DFT results

* amorphous InGaZnO4 quenched at 3 K/ps, O atom (of a hydroxyl; neighbours Zn at 1.97 Å (which has 4 O), Zn at 1.99 Å (5 O); H at 0.972 Å; 0.97 Å from the defect) at interstitial H (charge +1; as a hydroxyl; nearest metals Zn at 2.4 Å, Zn at 2.5 Å, In at 2.7 Å, Ga at 2.7 Å and Zn at 2.8 Å): r2SCAN ΔSCF (remark: a learned potential made the glass; includes a lasting rearrangement of the glass; without the cell's charged background, about 0.2 eV higher per unit of positive charge) core-level O 1s binding-energy shift (relative to its element's mean in the defect-free film) 1.32 eV